Simulation summary

TaTi2Co9 [P-3m1]
functional: r2SCAN
remark: doubtful: the cell and its end members may not have kept one structure
ΔH_mix relative to TiCo3 (Pm-3m) and TaCo3 (Pm-3m): 65.83 meV/atom